Calculated properties

Q: What does Boltzmann equation in the hybrid HSE06 give for monoclinic diniobium pentoxide (C2) (remark: relaxed again into space group C2/m, with a volume 57% larger than its try's)?
A: The off-diagonal share of the lattice thermal conductivity at 300 K in an HSE06 BTE calculation is 15.74 %, the ratio of κ_L along the most conductive direction to that along the least conductive at 300 K (Boltzmann transport, HSE06) is 2.35, the smallest principal value of the lattice thermal conductivity tensor at 300 K (HSE06) is 1.80 W m-1 K-1, the average fractional linewidth Γ/ω at T = 300 K from the HSE06 phonon BTE is 7.07 % and the average κ_L at 300 K (HSE06, BTE) is 3.41 W m-1 K-1.
Experiment gives Nb2O5 (amorphous) a thermal conductivity of 1.1 W/(m K) (film, 298 K, after heating to 500 C, picosecond thermoreflectance).

Q: What does Boltzmann equation in the hybrid HSE06 give for monoclinic palladous sulfate (C2/c)?
A: The off-diagonal share of the lattice thermal conductivity at 300 K in an HSE06 BTE calculation is 3.34 %, the ratio of κ_L along the most conductive direction to that along the least conductive at 300 K (Boltzmann transport, HSE06) is 2.21, the κ_L along the lowest-κ direction at 300 K (HSE06, BTE) is 4.60 W m-1 K-1, the mean relative phonon linewidth at 300 K (HSE06) is 2.2 % and the average lattice thermal conductivity at 300 K (HSE06) is 7.54 W m-1 K-1.

Task: estimate the Boltzmann equation in the hybrid HSE06 result for rhombohedral La6WO12 (lanthanum tungsten oxide) (R-3).
Answer: off-diagonal share of the lattice thermal conductivity at 300 K in an HSE06 BTE calculation 14.73 %, ratio of κ_L along the most conductive direction to that along the least conductive at 300 K (Boltzmann transport, HSE06) 1.17, κ_L along the lowest-κ direction at 300 K (HSE06, BTE) 2.83 W m-1 K-1, average fractional linewidth Γ/ω at T = 300 K from the HSE06 phonon BTE 3.09 %, average κ_L at 300 K (HSE06, BTE) 2.99 W m-1 K-1 and directionally averaged HSE06 κ_L at 300 K with 20 nm grains 1.61 W m-1 K-1

Q: What does Boltzmann equation in the hybrid HSE06 give for tetragonal Al2MoO6 (aluminum molybdenum oxide) (P42/mnm)?
A: The off-diagonal share of the lattice thermal conductivity at 300 K in an HSE06 BTE calculation is 8.52 %, the ratio of κ_L along the most conductive direction to that along the least conductive at 300 K (Boltzmann transport, HSE06) is 1.22, the κ_L along the lowest-κ direction at 300 K (HSE06, BTE) is 8.57 W m-1 K-1, the average fractional linewidth Γ/ω at T = 300 K from the HSE06 phonon BTE is 2.63 %, the average κ_L at 300 K (HSE06, BTE) is 9.82 W m-1 K-1 and the directionally averaged HSE06 κ_L at 300 K with 20 nm grains is 4.81 W m-1 K-1.

Q: What does Boltzmann equation in the hybrid HSE06 give for trigonal Ti2V4O9 (titanium vanadium oxide) (P-3c1)?
A: The off-diagonal share of the lattice thermal conductivity at 300 K in an HSE06 BTE calculation is 5.20 % and the mean relative phonon linewidth at 300 K (HSE06) is 1.2 %.

Task: estimate the Boltzmann equation in the hybrid HSE06 result for stannite CuZn2InS4 (I-42m).
Answer: off-diagonal share of the lattice thermal conductivity at 300 K in an HSE06 BTE calculation 1.06 %, ratio of κ_L along the most conductive direction to that along the least conductive at 300 K (Boltzmann transport, HSE06) 1.01, κ_L along the lowest-κ direction at 300 K (HSE06, BTE) 13.41 W m-1 K-1, mean relative phonon linewidth at 300 K (HSE06) 1.9 % and average κ_L at 300 K (HSE06, BTE) 13.45 W m-1 K-1

Task: estimate the Boltzmann equation in the hybrid HSE06 result for orthorhombic PtGeSe (Pca21).
Answer: off-diagonal share of the lattice thermal conductivity at 300 K in an HSE06 BTE calculation 0.38 %, ratio of κ_L along the most conductive direction to that along the least conductive at 300 K (Boltzmann transport, HSE06) 1.32, κ_L along the lowest-κ direction at 300 K (HSE06, BTE) 15.39 W m-1 K-1, average fractional linewidth Γ/ω at T = 300 K from the HSE06 phonon BTE 0.28 % and average lattice thermal conductivity at 300 K (HSE06) 18.1 W m-1 K-1

Task: estimate the Boltzmann equation in the hybrid HSE06 result for NaLaW2O8 (I-4).
Answer: off-diagonal share of the lattice thermal conductivity at 300 K in an HSE06 BTE calculation 19.80 %, ratio of κ_L along the most conductive direction to that along the least conductive at 300 K (Boltzmann transport, HSE06) 1.21, κ_L along the lowest-κ direction at 300 K (HSE06, BTE) 1.39 W m-1 K-1, average fractional linewidth Γ/ω at T = 300 K from the HSE06 phonon BTE 3.84 % and average lattice thermal conductivity at 300 K (HSE06) 1.59 W m-1 K-1

Task: estimate the Boltzmann equation in the hybrid HSE06 result for orthorhombic Y3GaO6 (yttrium gallium oxide) (Cmc21).
Answer: off-diagonal share of the lattice thermal conductivity at 300 K in an HSE06 BTE calculation 9.60 %, ratio of κ_L along the most conductive direction to that along the least conductive at 300 K (Boltzmann transport, HSE06) 1.78, κ_L along the lowest-κ direction at 300 K (HSE06, BTE) 3.50 W m-1 K-1, mean relative phonon linewidth at 300 K (HSE06) 2.0 % and average lattice thermal conductivity at 300 K (HSE06) 4.79 W m-1 K-1

Q: What does Boltzmann equation in the hybrid HSE06 give for KYO2 (R-3m)?
A: The off-diagonal share of the lattice thermal conductivity at 300 K in an HSE06 BTE calculation is 2.00 %, the HSE06 anisotropy ratio (max/min) of the lattice thermal conductivity at 300 K is 2.44, the smallest principal value of the lattice thermal conductivity tensor at 300 K (HSE06) is 4.42 W m-1 K-1, the mean relative phonon linewidth at 300 K (HSE06) is 1.8 % and the average κ_L at 300 K (HSE06, BTE) is 8.66 W m-1 K-1.

Task: estimate the Boltzmann equation in the hybrid HSE06 result for tetragonal CuHg2AlS4 (copper mercury aluminum sulfide) (I-4).
Answer: off-diagonal share of the lattice thermal conductivity at 300 K in an HSE06 BTE calculation 8.50 %, ratio of κ_L along the most conductive direction to that along the least conductive at 300 K (Boltzmann transport, HSE06) 1.11, κ_L along the lowest-κ direction at 300 K (HSE06, BTE) 1.26 W m-1 K-1, average fractional linewidth Γ/ω at T = 300 K from the HSE06 phonon BTE 4.52 % and average lattice thermal conductivity at 300 K (HSE06) 1.35 W m-1 K-1

Q: What does Boltzmann equation in the hybrid HSE06 give for tetragonal CuAl5S8 (copper aluminum sulfide) (P-42m)?
A: The off-diagonal share of the lattice thermal conductivity at 300 K in an HSE06 BTE calculation is 2.96 %, the ratio of κ_L along the most conductive direction to that along the least conductive at 300 K (Boltzmann transport, HSE06) is 2.00, the smallest principal value of the lattice thermal conductivity tensor at 300 K (HSE06) is 4.14 W m-1 K-1, the average fractional linewidth Γ/ω at T = 300 K from the HSE06 phonon BTE is 1.50 % and the average κ_L at 300 K (HSE06, BTE) is 6.91 W m-1 K-1.

Q: What does Boltzmann equation in the hybrid HSE06 give for MgZnSeS (P3m1)?
A: The off-diagonal share of the lattice thermal conductivity at 300 K in an HSE06 BTE calculation is 0.00 %, the HSE06 anisotropy ratio (max/min) of the lattice thermal conductivity at 300 K is 1.39, the smallest principal value of the lattice thermal conductivity tensor at 300 K (HSE06) is 13.2 W m-1 K-1, the mean relative phonon linewidth at 300 K (HSE06) is 1.0 % and the average κ_L at 300 K (HSE06, BTE) is 16.60 W m-1 K-1.

Task: estimate the Boltzmann equation in the hybrid HSE06 result for huntite-type terbium gallium borate.
Answer: off-diagonal share of the lattice thermal conductivity at 300 K in an HSE06 BTE calculation 11.18 %, ratio of κ_L along the most conductive direction to that along the least conductive at 300 K (Boltzmann transport, HSE06) 1.41, κ_L along the lowest-κ direction at 300 K (HSE06, BTE) 4.13 W m-1 K-1, average fractional linewidth Γ/ω at T = 300 K from the HSE06 phonon BTE 1.84 % and average lattice thermal conductivity at 300 K (HSE06) 4.7 W m-1 K-1

Task: estimate the Boltzmann equation in the hybrid HSE06 result for zircon-type scandium orthovanadate (I41/amd).
Answer: off-diagonal share of the lattice thermal conductivity at 300 K in an HSE06 BTE calculation 21.65 %, ratio of κ_L along the most conductive direction to that along the least conductive at 300 K (Boltzmann transport, HSE06) 1.02, κ_L along the lowest-κ direction at 300 K (HSE06, BTE) 3.50 W m-1 K-1, average fractional linewidth Γ/ω at T = 300 K from the HSE06 phonon BTE 4.35 %, average κ_L at 300 K (HSE06, BTE) 3.55 W m-1 K-1 and directionally averaged HSE06 κ_L at 300 K with 20 nm grains 2.85 W m-1 K-1

Task: estimate the Boltzmann equation in the hybrid HSE06 result for tetragonal BeZnSn2As4 (beryllium zinc tin arsenide) (I-42m).
Answer: off-diagonal share of the lattice thermal conductivity at 300 K in an HSE06 BTE calculation 0.00 %, ratio of κ_L along the most conductive direction to that along the least conductive at 300 K (Boltzmann transport, HSE06) 1.23, κ_L along the lowest-κ direction at 300 K (HSE06, BTE) 18.18 W m-1 K-1, average fractional linewidth Γ/ω at T = 300 K from the HSE06 phonon BTE 0.50 % and average lattice thermal conductivity at 300 K (HSE06) 21.01 W m-1 K-1